DFT (r2SCAN) gives CaEu2Cl6 (calcium europium chloride) in P-3 a largest atomic moment of 6.89 μB, a magnetisation of 0.73 T and a lead of parallel spins over the best other order of 1 meV per magnetic atom.
r2SCAN+U predicts that Mn2VO6 in Pbcn has a density of 4.95 g/cm³, an energy above competing phases of 48 meV/atom and a states at Fermi level of 0.23 per eV per atom.
r2SCAN+rVV10 gives RbCa2InBr6 in P21/m a magnetic moment of 0.00 μB per atom.
DFT-PBE gives C15 CaPt2 a formation energy of -0.94 eV per atom.